Q: What does PBEsol give for MgCoO₂ in Pmc2₁ (-2.25% (001) biaxial strain)?
A: The unit-cell edge length a is 3.164 Å, the cell parameter along the b axis is 5.427 Å, the unit cell dimension c is 5.272 Å, the density is 4.228 g cm⁻³, the avg. NN distance r_NN is 1.935 Å and the shortest O–neighbor distance in the first coordination shell is 1.931 Å.